{"compound": "C10H8Cl2MnN2", "space_group": "Pban", "method": "r²SCAN+rVV10", "layer spacing in the crystal [Å]": 5.95, "shortest contact between layers [Å]": 2.56}
{"compound": "La2GaN3", "space_group": "C2/c", "system": "(10-1) surface, ending in LaGa over LaN2, from the bulk band edges", "method": "DFT (r2SCAN)", "electron affinity [eV]": 1.28}
{"compound": "MgCdGe2As4", "space_group": "No. 82", "system": "Mg monovacancy", "method": "r²SCAN+rVV10 with HSE06 band edges", "transition level above valence band (-1/-2) [eV]": 0.24, "transition level below conduction band (-1/-2) [eV]": 0.87}
{"compound": "BiGaTeO6", "space_group": "P312", "system": "F on O's site, in the growth that favours it most", "method": "r²SCAN with HSE06 band edges", "formation energy with Fermi level in mid gap [eV]": 0.87}
{"compound": "Ba3Mn2O8(01-12)", "space_group": "No. 166", "system": "O termination above Ba, from the bulk band edges", "method": "r²SCAN+U", "ionization potential [eV]": 4.74}
{"compound": "M'-LuTaO4", "space_group": "P2/c", "system": "O migration by the vacancy mechanism, charge: -2, path: the easiest", "method": "r²SCAN on a learned potential's paths", "migration barrier [eV]": 1.08}
{"compound": "zinc blende InP", "system": "interstitial O (O_i) diffusion, q=0", "method": "RPA+ on HSE06's orbitals", "migration barrier (in all three dimensions) [eV]": 2.29}
{"compound": "baddeleyite-type NbON", "system": "Co atom occupying a Nb lattice site", "method": "hybrid DFT (HSE06)", "transition level above valence band (+1/0) [eV]": 0.17, "transition level below conduction band (+1/0) [eV]": 2.60, "transition level above valence band (0/-2) [eV]": 0.99, "transition level below conduction band (0/-2) [eV]": 1.77, "transition level above valence band (-2/-3) [eV]": 1.60, "transition level below conduction band (-2/-3) [eV]": 1.17}
{"compound": "BaSi4O9", "space_group": "P321", "system": "neutral O vacancy, site 3f at 0.53 0 0.5, O-rich", "method": "DFT (r2SCAN)", "defect formation energy [eV]": 5.96}
{"compound": "Ag3(NO3)2(N3)", "space_group": "Cmc21", "system": "(100) surface, ending in AgN3 over O, from the bulk band edges", "method": "hybrid DFT (HSE06)", "ionization potential [eV]": 6.43}
{"compound": "Sn(IO3)4", "space_group": "No. 2", "system": "interstitial H atom, reservoirs: phases into which the host would decompose", "method": "r²SCAN+rVV10 with HSE06 band edges", "remark": "further charges may be stable", "formation energy with Fermi level at valence band top (charge +1) [eV]": -1.10, "formation energy with Fermi level at valence band top (charge 0) [eV]": 1.71, "formation energy with Fermi level at valence band top (charge -1) [eV]": 4.45}
{"compound": "MgZnSe2", "space_group": "No. 156", "system": "Al atom occupying a Mg lattice site", "method": "DD-RSH-CAM", "transition level above valence band (+1/0) [eV]": 3.56, "transition level below conduction band (+1/0) [eV]": 0.04}
{"compound": "TiNb3O6(21-34)", "space_group": "No. 148", "system": "TiNb3O6 termination above TiNb3O6", "method": "r²SCAN+U", "surface energy [J/m²]": 1.42}
{"compound": "Cu2BeSnSe4", "space_group": "I-4", "system": "(102) surface, ending in half a plane of Se over 2 Se", "method": "DFT (r2SCAN)", "work function [eV]": 5.36}
{"compound": "LaMgRh(100)", "space_group": "No. 62", "system": "a half layer of Mg termination above a half layer of Mg and La", "method": "DFT (r2SCAN)", "tensile surface stress averaged over directions [N/m]": 1.5}
{"compound": "HfZr3N4(210)", "space_group": "No. 221", "system": "HfZrN2 termination above Zr2N2", "method": "DFT (r2SCAN)", "work function [eV]": 2.51}